Simulation summary

Task: estimate the SevenNet-0 (machine-learned potential) result for AlNbO4 (space group Pnc2).
Answer: shear modulus (VRH average) 71.67 GPa, E_VRH 191.6 GPa, isotropic Poisson ratio (VRH) 0.337, aggregate compressional wave velocity VP 7.746 km s⁻¹, transverse sound velocity vt of the polycrystalline aggregate 3.845 km s⁻¹ and θD from the mean sound velocity 586.8 K

Task: estimate the DFT-PBEsol result for Hg2Zn3STe4 (space group R3m).
Answer: shear modulus (VRH average) 17.58 GPa, E_VRH 46.99 GPa, C11 70.52 GPa, C12 35.14 GPa, C13 32.80 GPa and C33 91.07 GPa

Task: estimate the SOGGA result for CsZnBiBr6 (space group P312).
Answer: shear modulus (VRH average) 4.62 GPa, E_VRH 12.44 GPa, C11 23.81 GPa, C12 12.98 GPa and C13 9.86 GPa

Q: What does PET-OMAD-S (machine-learned potential) give for 2H-zinc monoselenide?
A: The shear modulus (VRH average) is 29.04 GPa, the E_VRH is 75.71 GPa, the C11 is 106.1 GPa, the C12 is 49.12 GPa, the C13 is 36.73 GPa and the C33 is 120.3 GPa.
Experiment gives ZnSe (F-43m) a shear modulus of 29 GPa (polycrystal, 298 K). Experiment gives ZnSe (zincblende, F-43m) a Young's modulus of 67 GPa.

Task: estimate the EAM (force field) result for Zr8Co2FeNi (space group P422) (remark: doubtful: it relaxed to a cell whose proportions differ from the given one's by over 8%).
Answer: shear modulus (VRH average) 37.53 GPa, E_VRH 102.6 GPa, C11 155.7 GPa, C12 128.2 GPa, C13 103.9 GPa and C33 169.9 GPa

Task: estimate the SevenNet-l3i5 (machine-learned potential) result for MgAl2GeO6 (space group R3).
Answer: shear modulus (VRH average) 114.7 GPa, E_VRH 288.0 GPa, C11 370.6 GPa, C12 137.4 GPa, C13 96.73 GPa and C33 364.9 GPa

Task: estimate the DFT-r2SCAN result for BaCuAs (space group P-6m2).
Answer: shear modulus (VRH average) 37.17 GPa, E_VRH 91.59 GPa, C11 119.3 GPa, C12 35.38 GPa and C13 25.49 GPa

Q: What does PET-OMat-S (machine-learned potential) give for PrRhSi (space group P4/nmm)?
A: The shear modulus (VRH average) is 41.42 GPa, the E_VRH is 99.34 GPa, the C11 is 172.7 GPa, the C12 is 66.30 GPa, the C13 is 39.55 GPa and the C33 is 35.68 GPa.

Q: What does PET-OMAD-S (machine-learned potential) give for TiPtSi (space group P-62m)?
A: The shear modulus (VRH average) is 86.06 GPa, the E_VRH is 223.9 GPa, the energy relative to the Pnma phase is 50.88 meV atom⁻¹, the isotropic Poisson ratio (VRH) is 0.300, the aggregate compressional wave velocity VP is 5.423 km s⁻¹ and the transverse sound velocity vt of the polycrystalline aggregate is 2.896 km s⁻¹.

Task: estimate the PET-OMat-S (machine-learned potential) result for Zn2Ni3Si (space group R-3m).
Answer: shear modulus (VRH average) 67.76 GPa, E_VRH 176.6 GPa, C11 230.3 GPa, C12 102.2 GPa, C13 99.05 GPa and C33 291.6 GPa

Q: What does DFT-PBEsol give for In7N2P4As (space group R3m)?
A: The shear modulus (VRH average) is 29.15 GPa, the E_VRH is 77.14 GPa, the C11 is 112.7 GPa, the C12 is 51.22 GPa, the C13 is 46.93 GPa and the C33 is 141.8 GPa.

Task: estimate the MACE-MPA-0 (machine-learned potential) result for RuPtGeSi (space group Pmc21).
Answer: shear modulus (VRH average) 65.84 GPa, E_VRH 174.0 GPa, isotropic Poisson ratio (VRH) 0.321, aggregate compressional wave velocity VP 4.808 km s⁻¹, transverse sound velocity vt of the polycrystalline aggregate 2.468 km s⁻¹ and θD from the mean sound velocity 331.9 K

Q: What does PET-OMat-S+D3(BJ) (machine-learned potential) give for In4TeSeS2 (space group Cm)?
A: The shear modulus (VRH average) is 13.04 GPa, the E_VRH is 33.64 GPa, the highest zone-center phonon frequency of the computed cell is 276.7 cm-1 and the isotropic Poisson ratio (VRH) is 0.289.

Task: estimate the DFT-PBEsol result for B2PN (space group P-4m2).
Answer: shear modulus (VRH average) 214.5 GPa, E_VRH 491.7 GPa, C11 515.7 GPa, C12 39.76 GPa and C13 118.2 GPa

Q: What does N12 give for CsB2NbO6 (space group R-3m)?
A: The shear modulus (VRH average) is 31.37 GPa, the E_VRH is 79.98 GPa, the isotropic Poisson ratio (VRH) is 0.275, the aggregate compressional wave velocity VP is 5.029 km s⁻¹ and the transverse sound velocity vt of the polycrystalline aggregate is 2.803 km s⁻¹.

Q: What does MACE-MPA-0 (machine-learned potential) give for RbCd4P2As (space group R-3m)?
A: The shear modulus (VRH average) is 16.42 GPa, the E_VRH is 42.89 GPa, the C11 is 70.82 GPa, the C12 is 34.08 GPa, the C13 is 21.87 GPa and the C33 is 46.49 GPa.

Q: What does PET-OMat-S (machine-learned potential) give for FeCo2Zn (space group Fm-3m)?
A: The shear modulus (VRH average) is 73.44 GPa, the E_VRH is 193.0 GPa and the isotropic Poisson ratio (VRH) is 0.314.

Q: What does MACE-MPA-0+D3(BJ) (machine-learned potential) give for Cu2MgIn2Se5 (space group Cm)?
A: The shear modulus (VRH average) is 17.51 GPa, the E_VRH is 47.69 GPa, the isotropic Poisson ratio (VRH) is 0.362, the aggregate compressional wave velocity VP is 3.934 km s⁻¹, the transverse sound velocity vt of the polycrystalline aggregate is 1.831 km s⁻¹ and the θD from the mean sound velocity is 210.9 K.

Task: estimate the DFT-PBEsol result for In2AlGaAs2Sb2 (space group Pm).
Answer: shear modulus (VRH average) 27.59 GPa, E_VRH 70.63 GPa, isotropic Poisson ratio (VRH) 0.280, estimated Vickers hardness (empirical correlation) 4.166 GPa, aggregate compressional wave velocity VP 4.139 km s⁻¹ and transverse sound velocity vt of the polycrystalline aggregate 2.288 km s⁻¹

Task: estimate the SevenNet-l3i5 (machine-learned potential) result for CuGaSn (space group F-43m).
Answer: shear modulus (VRH average) 12.11 GPa, E_VRH 34.17 GPa, C11 81.17 GPa, C12 55.65 GPa, C44 11.69 GPa and isotropic Poisson ratio (VRH) 0.411

Task: estimate the DFT-PBEsol result for K2PbSnBi2 (space group P3m1).
Answer: shear modulus (VRH average) 10.96 GPa, E_VRH 27.82 GPa, C11 38.60 GPa, C12 15.92 GPa, C13 12.98 GPa and C33 24.90 GPa

Task: estimate the PET-OMAD-S (machine-learned potential) result for CaZn2GaAl (space group I-4m2).
Answer: shear modulus (VRH average) 36.64 GPa, E_VRH 91.73 GPa, C11 99.30 GPa, C12 33.61 GPa, C13 45.82 GPa and C33 108.2 GPa

Task: estimate the PET-OMat-S (machine-learned potential) result for YPd2AlGa2 (space group P-3m1).
Answer: shear modulus (VRH average) 33.17 GPa, E_VRH 88.97 GPa, C11 172.0 GPa, C12 83.89 GPa, C13 60.99 GPa and C33 112.8 GPa

Q: What does SevenNet-l3i5 (machine-learned potential) give for TiTa2Mn (space group P4/mmm)?
A: The shear modulus (VRH average) is 17.61 GPa, the E_VRH is 51.17 GPa, the C11 is 240.7 GPa, the C12 is 165.2 GPa, the C13 is 164.9 GPa and the C33 is 187.1 GPa.

Task: estimate the PET-OMat-S (machine-learned potential) result for Ag2CdGeS2Se2 (space group Fmm2).
Answer: shear modulus (VRH average) 15.29 GPa, E_VRH 41.58 GPa, isotropic Poisson ratio (VRH) 0.360, aggregate compressional wave velocity VP 3.702 km s⁻¹, transverse sound velocity vt of the polycrystalline aggregate 1.733 km s⁻¹ and θD from the mean sound velocity 197.6 K

Task: estimate the MACE-MPA-0 (machine-learned potential) result for Ti2HfSb (space group P4/mmm).
Answer: shear modulus (VRH average) 55.23 GPa, E_VRH 143.9 GPa, C11 156.6 GPa, C12 105.4 GPa, C13 90.00 GPa and C33 215.0 GPa

Q: What does PET-MAD-S 1.6+D3(BJ) (machine-learned potential) give for PN2Cl5 (space group P1)?
A: The shear modulus (VRH average) is 2.89 GPa, the E_VRH is 7.46 GPa and the isotropic Poisson ratio (VRH) is 0.292.

Q: What does SevenNet-l3i5 (machine-learned potential) give for Mg4Au3Ga (space group P4/mmm)?
A: The shear modulus (VRH average) is 9.03 GPa, the E_VRH is 25.97 GPa, the C11 is 72.24 GPa, the C12 is 67.90 GPa, the C13 is 67.72 GPa and the C33 is 75.13 GPa.

Task: estimate the PET-OMat-S (machine-learned potential) result for Ti2MoSn (space group P4/mmm).
Answer: shear modulus (VRH average) 50.17 GPa, E_VRH 133.7 GPa, C11 196.9 GPa, C12 100.9 GPa, C13 104.6 GPa and C33 181.2 GPa

Q: What does PET-OMAD-S (machine-learned potential) give for In2Al2As3Bi (space group Amm2)?
A: The shear modulus (VRH average) is 22.77 GPa, the E_VRH is 59.61 GPa, the isotropic Poisson ratio (VRH) is 0.309, the aggregate compressional wave velocity VP is 3.900 km s⁻¹, the transverse sound velocity vt of the polycrystalline aggregate is 2.051 km s⁻¹ and the θD from the mean sound velocity is 226.2 K.

Task: estimate the SevenNet-0+D3(BJ) (machine-learned potential) result for CaAgSeCl (space group R-3m).
Answer: shear modulus (VRH average) 15.23 GPa, E_VRH 40.52 GPa, C11 67.08 GPa, C12 38.15 GPa, C13 33.00 GPa and C33 38.45 GPa

Q: What does HSE12s give for Cs2AgF5 (space group P4/mmm)?
A: The shear modulus (VRH average) is 7.86 GPa, the E_VRH is 20.45 GPa, the C11 is 30.46 GPa, the C12 is 4.98 GPa, the C13 is 9.43 GPa and the C33 is 52.98 GPa.